Simulation summary

Crystal	Space group	System	Functional	Remark	Result
fluorite cadmium fluoride	Fm-3m, cubic	at p = 5 GPa	PBE+SOC	-	m_h* (harmonic average over directions) 2.801 m0
NaNCO	R3m	-	PET-OMAD-S (machine-learned potential)	without LO-TO splitting	ω_max(Γ) 2236 cm^-1
alpha-MgH2	P42/mnm	+6.75% shear strain between [001] and [100]	GGA-PBEsol	-	longitudinal sound velocity v_l (polycrystalline) 8.033 km/s; polycrystalline shear wave velocity 4.683 km/s; elastic Debye temperature θ_D 717.6 K
Al3PSb2	P3m1, trigonal	-	vdW-DF-C09	-	formation energy from the elements -0.22 eV atom⁻¹